DFT results

Task: estimate the ωB97X-D3(BJ) result for the transition state of the gas-phase protolysis Co(EtCp)2 + CH3OH → Co(CH3O)(EtCp) + EtCpH (doublet path; EtCpH: 1-ethylcyclopentadiene).
Answer: breaking cobalt–carbon bond distance 2.18 Å, Co-C Mayer bond order (breaking bond) 0.93, breaking hydrogen–oxygen bond distance 1.34 Å, H-O Mayer bond order (breaking bond) 0.30, interatomic distance R(Co-O) of the incipient bond 1.89 Å and Co–O Mayer bond order (forming bond) 0.55